Simulation summary

| Crystal | System | Theory | Magnetisation integrated within the SiF$_3$ group's atomic spheres at t = 14.8 fs [μ_B] | Magnetisation integrated within the SiF$_3$ group's atomic spheres at t = 31.3 fs [μ_B] | Magnetisation integrated within the SiF$_3$ group's atomic spheres at t = 50.8 fs [μ_B] | Magnetisation integrated within the SiF$_3$ group's atomic spheres at t = 73.3 fs [μ_B] | Magnetisation integrated within the SiF$_3$ group's atomic spheres at t = 103.3 fs [μ_B] |
|---|---|---|---|---|---|---|---|
| Si(111), with one H on each top Si atom, then modified (added HF: 2.6 per nm²) | recoil ejection of SiF3 from the surface, kick along the outward normal to the group SiF3 as a whole, which has 1 Si-Si bond to the surface and whose Si lies 0.65 Å below the highest atom, 1.15 nm² cell at 0 K, one trajectory after a recoil of 5.535 eV | r²SCAN molecular dynamics | 0.00 | 0.00 | 0.00 | 0.00 | 0.34 |